| Compound | Space group | Functional | n (r²SCAN) | r²SCAN-calculated refractive index anisotropy Δn |
|---|---|---|---|---|
| HgInF4 | P-1 | r2SCAN, on the structure from HSE06, of the electrons alone, at long wavelengths | 1.599 | 0.263 |
| NaTa(BO3)2 | R-3 | r2SCAN, on the structure from r2SCAN, of the electrons alone, at long wavelengths | 1.816 | 0.255 |
| LiHgCO3 | P-1 | r2SCAN, on the structure from HSE06, of the electrons alone, at long wavelengths | 1.810 | 0.271 |
| NaLuO2 | R-3m | r2SCAN, on the structure from HSE06, of the electrons alone, at long wavelengths | 1.848 | 0.209 |